Simulation summary

1. SeOBr2 (#4): r2SCAN+D4 formation energy -0.3 eV per atom [lab value: SeOBr2 (phase not stated): formation enthalpy = -140 kJ/mol (298.15 K)]
2. TaAs (I41md): r2SCAN+rVV10 formation energy -0.7 eV per atom
3. WMoO6 (R3): r2SCAN formation energy -2.2 eV per atom
4. LuSbO4 (#13): r2SCAN+rVV10 formation energy -2.7 eV per atom
5. LuHfTaO6 (#9): r2SCAN formation energy -3.6 eV per atom
6. MnGaI (#164): r2SCAN+rVV10 formation energy -0.3 eV per atom
7. chalcopyrite AgAlSe2 (I-42d): HSE06 formation energy -0.8 eV per atom
8. Y2PdSi3 (#191): r2SCAN formation energy -1.0 eV per atom